DFT results

Within r2SCAN, the hop of a host Al atom into an adjacent Al vacancy in Cu-Al compound Cu<sub>3</sub>Al (Pmmn) (4.19 Å hop, jump vector (-1, 0, 0) in fractional coordinates, a < b) (remark: not checked against measurements) is found to have an activation barrier for the jump of 4.03 eV.
Within r2SCAN+rVV10, Ca/Ta co-substituted AlN in the layered hexagonal phase, kept flat, with cation-site fractions of 16.7% and 8.33%, respectively (σ = 0, single SQS configuration, Al<sub>36</sub>Ca<sub>8</sub>Ta<sub>4</sub>N<sub>48</sub>) (remark: not checked against measurements) is found to have an energy referenced to the wurtzite polymorph of 204.4 meV per formula unit.
Within r2SCAN-D4//ωB97X-D3(BJ), the reaction Co(C<sub>2</sub>H<sub>4</sub>)(g) → Co(g) + C<sub>2</sub>H<sub>4</sub>(g) (remark: not checked against measurements; the double hybrid and the other functionals disagree; a ground state's spin is unsure) is found to have a bond strength (BDE, 0 K) of 1.11 eV.
F on O's site next to interstitial H in α-quartz SiO2 (P3221) (charge +1, spin 1/2, about C1 symmetry, nucleus: O with 2 Si at 1.59 to 1.64 Å, 2.34 Å from the atom with the most spin) was studied in PBEsol on HSE06 geometries (remark: this charge is never the stable one), where its ¹⁷O A<sub>iso</sub> equals -8.80 MHz, its axial component of the ¹⁷O hyperfine tensor, (A∥ − A<sub>iso</sub>)/2 equals -10.7 MHz, its e²qQ/h for ¹⁷O equals -4.94 MHz and its net spin within the atom's Voronoi cell equals 0.059 electrons.